Calculated properties

Crystal  Space group  Method  Result
TlAgAlOF5  Imma  r2SCAN+rVV10  magnetic moment 0.0 μB per atom
tantalum boride Ta3B8  P6/mmm, #191  r2SCAN  calculated band gap 0.0 eV
ThSiH2  P3m1, #156  r2SCAN  formation energy -0.3 eV per atom
Bi6WO12  R-3  r2SCAN  density 9.19 g/cm³; energy above competing phases 13 meV/atom; cohesive energy 4.47 eV/atom